MACE-MPA-0+D3(BJ) (machine-learned potential) run on AuAlS2 (R-3m) (remark: without LO-TO splitting) finished: highest optical phonon frequency at Γ = 437 cm-1
rVV10 run on HfSnS2Se2 (Cm) (remark: doubtful: it relaxed to a cell whose proportions differ from the given one's by over 8%) finished: mean atomic volume = 25.3 Å3/atom
HISS run on Co2CuAl (Fmmm) (remark: doubtful: the cell isn't fully relaxed) finished: electronic density of states near the Fermi level (within about 0.4 eV) = 0.284 states/eV per atom, spin polarization near E_F = -10.68 %, highest spin moment of any atom = 1.875 Bohr magnetons
LDA (VWN) run on Co5Ir (C2/m) finished: calculated band gap = 0.00 eV
DFT-PBEsol run on Pt5In (P-62m) finished: mean atomic volume = 15.7 Å3/atom
HSEsol run on KBaHgBi (F-43m) finished: calculated band gap = 1.03 eV
DFT-r2SCAN run on InGa2AlSbP3 (Pm) finished: formation energy per atom = -0.42 eV/atom
DFT-r2SCAN run on AuIrS2 (R-3m) finished: directionally averaged hole effective mass (harmonic mean) = 0.598 m_e
HSE12 run on NaAlSiSe4 (I-4) finished: C13 = 19.56 GPa, C33 = 26.68 GPa, C44 = 18.80 GPa, Hill-averaged Poisson ratio = 0.276, longitudinal acoustic velocity (polycrystalline average) = 3.433 km s⁻¹, isotropic aggregate V_S = 1.909 km s⁻¹
DFT-PBEsol run on NiInGe (F-43m) finished: electronic density of states near the Fermi level (within about 0.2 eV) = 0.343 states/eV per atom, Fermi velocity averaged over the Fermi surface = 9.007 10⁵ m/s, shear modulus (VRH average) = 33.75 GPa, VRH Young's modulus = 91.32 GPa, C11 = 160.1 GPa, C12 = 75.35 GPa
DFT-PBEsol run on Ca3NF3 (Pm-3m) finished: static k value = 11.8
PET-OMat-S (machine-learned potential) run on In4GaAl3Sb8 (P-4m2) finished: C44 = 29.45 GPa, Hill-averaged Poisson ratio = 0.276, Vickers hardness predicted by an empirical model = 3.333 GPa, longitudinal acoustic velocity (polycrystalline average) = 3.797 km s⁻¹, isotropic aggregate V_S = 2.112 km s⁻¹, θ_D from the mean sound velocity = 217.8 K
SevenNet-0+D3(BJ) (machine-learned potential) run on CsRb3Ca4As2Sb2 (I4mm) finished: formation energy per atom = -0.80 eV/atom
DFT-PBEsol run on Pb4ZnS3Se2 (I4mm) finished: mean atomic volume = 25.1 Å3/atom
PET-OMat-S (machine-learned potential) run on Cu3Al (P63/mmc) finished: mean atomic volume = 12.4 Å3/atom
DFT (LDA) run on Tl2H2I3Br (Fmm2), (001) plane strained biaxially by +1%, remaining dimensions unchanged finished: calculated band gap = 1.31 eV